{"formula": "BaGeTeO6", "sg": "P-6c2", "case": "gap: HSE06, wavelength: 589, thickness: 500", "xc": "r2SCAN with spin-orbit coupling, by independent particles and with the shift to HSE06's gap", "spread of the onset of absorption between polarisations with spin-orbit coupling [eV]": 0.03, "absorption coefficient at 589 nm with spin-orbit coupling [per μm]": 0, "limiting solar efficiency of a film 500 nm thick with spin-orbit coupling [%]": 0.0, "electronic permittivity by independent particles with spin-orbit coupling": 3.21, "Abbe number with spin-orbit coupling": 48.7}